DFT results

| Compound | Symmetry | Method | Remark | Alloy formation enthalpy from the P63/mmc parent compounds TiS and VS [meV per atom] |
|---|---|---|---|---|
| titanium vanadium sulfide (TiVS2) | No. 162 | r²SCAN | doubtful | 8.900 |